Calculated properties

When hafnium(IV) telluride in P-3m1, trigonal is calculated with PBE+D3(BJ), the electronic DOS in a window of about ±0.2 eV centered on the Fermi energy is 0.297 states/eV per atom and the Fermi-surface average of v_F is 5.127 10⁵ m/s.